Simulation summary

| compound | symmetry | method | remark | Debye velocity vD [km s⁻¹] | fastest elastic wave speed in any crystal direction [km s⁻¹] | minimum sound velocity over all directions [km s⁻¹] | polycrystalline specific acoustic impedance ρv_L [MRayl] | Cahill's glass limit of the phonon thermal conductivity at 300 K [W/m-K] |
|---|---|---|---|---|---|---|---|---|
| LaYCu4 | P6/mmm | r2SCAN | metallic, and in good metals electrons carry most of the heat | 1.81 | 4.20 | 1.51 | 26.8 | 0.52 |